Simulation summary

Compound	Symmetry	System	Functional	Remark	Result
Bi₂Sb₂S₃Te₃	Pm	freestanding sheet, layer count 2	DFT-LDA	-	valence band maximum below the vacuum level 5.37 eV
Mg2Ga2S2Se3	-	sheet	r²SCAN+D3(BJ)	-	valence band maximum below the vacuum level 5.14 eV
Pd₄CuSn	C2/m	-	PET-MAD-S 1.6 (machine-learned potential)	-	bulk modulus 138 GPa
Mg₂Pt₅Sb	Pbam	As_Sb, substituted fraction x = 1/4	r²SCAN	-	electronic density of states near the Fermi level (within about 0.4 eV) 0.342 states/eV per atom
RuNi4Al5	P4/mmm	(110) surface, 4.1 Å film	HSE	-	workfunction 4.79 eV
Mg₅Ag₆Al	C2/m	neutral v_Mg (site 1 of 3), 24 atoms/cell	GGA-PBEsol	-	electronic density of states near the Fermi level (within about 0.4 eV) 0.271 states/eV per atom
SnSO	Imma	-	MACE-MPA-0 (machine-learned potential)	-	formation enthalpy -0.92 eV atom⁻¹
K₂MnCl₆	Fm3̄m	Se_Cl, substituted fraction x = 1/24	r²SCAN	doubtful: the moment doesn't fit the electron count, so bands are partly filled on this k-mesh	net magnetic moment of the simulation cell (spin only) 13.25 μB; highest spin moment of any atom 3.111 μB